- gaseous SnClI3, name: chlorotriiodotin: binary-encounter-Bethe (BEB) theory on G0W0 levels//ωB97X-D3(BJ) (remark: not checked against measurements) electron energy E_max at peak ionization cross section 56 eV
- gaseous MgH(NHMe), name: hydrido(methylamido)magnesium: binary-encounter-Bethe (BEB) theory on G0W0 levels//ωB97X-D3(BJ) (remark: not checked against measurements) electron energy E_max at peak ionization cross section 64 eV
- gaseous PCl4, name: phosphorus tetrachloride: binary-encounter-Bethe (BEB) theory on G0W0 levels//ωB97X-D3(BJ) (remark: not checked against measurements) electron energy E_max at peak ionization cross section 68 eV
- gaseous Te(tBu), name: (tert-butyl)tellurium: binary-encounter-Bethe (BEB) theory on G0W0 levels//ωB97X-D3(BJ) (remark: not checked against measurements) electron energy E_max at peak ionization cross section 63 eV
- gaseous GeH(OMe)2, name: hydridodimethoxogermanium: binary-encounter-Bethe (BEB) theory on G0W0 levels//ωB97X-D3(BJ) (remark: not checked against measurements) electron energy E_max at peak ionization cross section 77 eV
- gaseous guan, name: the neutral radical of the N,N'-diisopropyl-2-dimethylamidoguanidinato ligand: binary-encounter-Bethe (BEB) theory on G0W0 levels//ωB97X-D3(BJ) (remark: not checked against measurements) electron energy E_max at peak ionization cross section 74 eV
- gaseous Si(iBu)Cl3, name: trichloro(isobutyl)silane: binary-encounter-Bethe (BEB) theory on G0W0 levels//ωB97X-D3(BJ) (remark: not checked against measurements) electron energy E_max at peak ionization cross section 70 eV
- gaseous BH3(NMe3), name: trihydrido(trimethylamine)boron: binary-encounter-Bethe (BEB) theory on G0W0 levels//ωB97X-D3(BJ) (remark: not checked against measurements) electron energy E_max at peak ionization cross section 72 eV